formula & space group & functional & result & lab value \\
\hline
Cd2Zn2TeSe3 & C2 & GW (G0W0@r2SCAN) & calculated smallest direct gap 1.99 eV; spectral weight of the quasiparticle peak at the VBM 0.78; quasiparticle weight at the conduction band minimum 0.81; bandgap calculated with spin–orbit coupling (SOC) 1.84 eV; calculated SOC-corrected minimum direct gap 1.84 eV & - \\
InCrF6 & C2/m, No. 12 & DFT-HSE06 & calculated smallest direct gap 5.28 eV & - \\
NaLa2PaSe6 & R3, No. 146 & DFT-HSE06 & calculated smallest direct gap 2.91 eV; bandgap calculated with spin–orbit coupling (SOC) 2.71 eV; calculated SOC-corrected minimum direct gap 2.75 eV & - \\
chalcopyrite LiInSe2 & - & DFT-HSE06 & calculated smallest direct gap 2.61 eV; bandgap calculated with spin–orbit coupling (SOC) 2.48 eV; calculated SOC-corrected minimum direct gap 2.48 eV & LiInSe2 (Pna21): band gap 2.86 eV; LiInSe2 (orthorhombic, Pna21): band gap 2.86 eV (direct) \\
ordered Na0.75Li0.25Br & Cmmm, No. 65 & DFT-HSE06 & calculated smallest direct gap 5.61 eV; bandgap calculated with spin–orbit coupling (SOC) 5.42 eV; calculated SOC-corrected minimum direct gap 5.42 eV & - \\
Pb2IrF8 & C2/m, No. 12 & DFT-HSE06 & calculated smallest direct gap 1.97 eV & - \\
La4As2O4S5 & P1, No. 1 & DFT-HSE06 & calculated smallest direct gap 2.75 eV; bandgap calculated with spin–orbit coupling (SOC) 2.62 eV & - \\
CrSnIrO6 & P42nm, No. 102 & DFT-HSE06 & calculated smallest direct gap 1.17 eV & - \\
C19H31ClN2O & P1, No. 1 & DFT-HSE06 & calculated smallest direct gap 5.75 eV; bandgap calculated with spin–orbit coupling (SOC) 5.70 eV & - \\
CsBi(SO4)2 & R-3, No. 148 & DFT-HSE06 & calculated smallest direct gap 6.01 eV; bandgap calculated with spin–orbit coupling (SOC) 4.64 eV; calculated SOC-corrected minimum direct gap 4.66 eV & - \\
half-Heusler FeTiTe & - & DFT-HSE06 & calculated smallest direct gap 2.63 eV; bandgap calculated with spin–orbit coupling (SOC) 2.01 eV; calculated SOC-corrected minimum direct gap 2.61 eV & - \\
alpha-Bi2O3 & - & DFT-HSE06 & calculated smallest direct gap 3.59 eV; bandgap calculated with spin–orbit coupling (SOC) 3.08 eV; calculated SOC-corrected minimum direct gap 3.24 eV & band gap 2.85 eV (α, monoclinic); Bi2O3 (β, tetragonal, P-421c): band gap 2.58 eV \\